CrGeMnV (F-43m), -2.4% uniaxial strain along [110] by GGA-PBEsol (remark: doubtful) -> magnetization M 0.48 μ_B/atom
Mn2Co4SiGe (P4/mmm) by MS0 -> magnetization M 1.25 μ_B/atom
AlCoNi2 (P4/mmm), on the lattice of CoNi2Ga by MS-B86bl -> magnetization M 0.52 μ_B/atom
O4Te3U4 (I4/mmm), +1.5% uniaxial strain along [001] by GGA-PBEsol -> magnetization M 0.90 μ_B/atom
Cl6Re (P-31m), +2% biaxial strain in the (0001) plane by r2SCAN+rVV10 -> magnetization M 0.14 μ_B/atom
hexagonal FeGeMn by WC -> magnetization M 1.32 μ_B/atom
LiCrTe2 (P-3m1), spins parallel by PBE0 -> magnetization M 0.75 μ_B/atom
C4H12Br4CuN2 (C2/c), at 12 GPa by MS0 -> magnetization M 0.04 μ_B/atom
InPd6V (P4/mmm) by optB88-vdW -> magnetization M 0.07 μ_B/atom
Cu3Ti2 (P4/nmm), +3.6% biaxial strain in the (001) plane by BLYP -> magnetization M 0.05 μ_B/atom
Rb2PuCl6 (P-3m1) by GGA-PBEsol -> magnetization M 0.44 μ_B/atom
TiTaO4 (C2/m) by r²SCAN -> magnetization M 0.17 μ_B/atom
HgMn6Se7 (I-4m2) by GGA-PBEsol -> magnetization M 2.10 μ_B/atom
Ge2Pt2U (P4/nmm) by MS-B86bl -> magnetization M 0.47 μ_B/atom
CrNi3Pt4 (I4/mmm), -3.6% uniaxial strain along [001], other dimensions held by TM -> magnetization M 0.53 μ_B/atom
Eu4OSb2 (I4/mmm) by HSE06 -> magnetization M 4.00 μ_B/atom
Au2U (Cmmm) by AM05+SOC -> magnetization M 0.00 μ_B/atom
Mo3TiTe8 (C2/m), on the lattice of Zr3TiTe8 by r2SCAN+rVV10 -> magnetization M 0.18 μ_B/atom
Cu4MnS7Si2 (C2) by PBEsol+SOC -> magnetization M 0.36 μ_B/atom
CrFe2Si3 (Cmmm) by LDA (remark: doubtful: it relaxed to a cell whose proportions differ from the given one's by over 8%) -> magnetization M 0.00 μ_B/atom
Fe2In3 (P-3m1), +2% biaxial strain in the (0001) plane by GGA-PBEsol -> magnetization M 0.89 μ_B/atom
Hg2Mn4SeTe5 (Cm) by r²SCAN -> magnetization M 1.67 μ_B/atom
Cr3Hf2N7Ti2 (R3m) by GGA-PBEsol -> magnetization M 0.43 μ_B/atom
IrO3Ti (R-3m) by r²SCAN (remark: doubtful: it relaxed to a cell whose proportions differ from the given one's by over 8%) -> magnetization M 0.19 μ_B/atom